With HSE06 hybrid DFT, we obtain for O vacancy with added H near the amorphous Al2O3/amorphous SiO2 interface (1.2 Å into the a-Al2O3 from interface 2) (remark: one site in one model; a metastable level; the passivant doesn't stay bonded at the defect; includes a wider rearrangement of the stack; this method missed its lab check) an ε(+2/+1) − E_VBM, a-Al2O3 of 1.55 eV.